formula; symmetry; method; result
PdAuAgIn; Pmmm; DFT-HSE06; "density of states within about 0.2 eV of the Fermi level 0.310 states/eV per atom; mean Fermi velocity 9.753 10⁵ m/s"
HfZrTa2Ge2; I4mm; DFT-HSE06; "density of states within about 0.2 eV of the Fermi level 0.329 states/eV per atom; shear modulus (Hill average) 80.59 GPa; Young's modulus (Hill average) 208.1 GPa; elastic constant C11 221.9 GPa; elastic constant C12 173.3 GPa; elastic constant C13 92.52 GPa"
AuAgCl6; R-3; DFT-HSE06; volume 25.4 Å³ per atom
In3Ga4P6As; R3m; PET-OMat-S (machine-learned potential); lowest optical phonon at the zone centre (negative if imaginary) 33.77 cm⁻¹